When AlGa2NP2 [I-4m2, #119] is calculated with DFT (PBEsol), the formation energy is -0.33 eV/atom.
When the point defect Ti_Zr in CuHf4Zr [P4/mmm, #123] (site fraction 1/4) is calculated with AM05, the density of states within about 0.4 eV of the Fermi level is 1.088 states/eV per atom.
When a two-dimensional structure of I6SnSr2 [C2/m, #12] (1-layer slab) is calculated with optB86b-vdW, the computed band gap is 2.53 eV.
We ran SCAN on the (11-20) surface of Ca2H3Br [P-3m1] (11.6 Å film) and found that its computed band gap is 2.57 eV.
When the (100) surface of Hg4ZnSe4Te [Imm2] (8.6 Å film) is calculated with DFT (r2SCAN), the computed band gap is 0.90 eV.
When a slab model of the (010) surface of B2LaRu2 (~9 Å thick, outermost La replaced by Y) is calculated with HISS, the work function is 4.13 eV.
We ran vdW-DF2 on the (100) face of LaO2 [P-1, #2] (film 8.8 angstroms in thickness) and found that its density of states within about 0.2 eV of the Fermi level is 0.592 states/eV per atom.
We ran hybrid DFT (HSE06) on the (110) face of Au2BaCa2 [Cmc21, #36] (film 8.3 angstroms in thickness) and found that its computed band gap is 0.00 eV.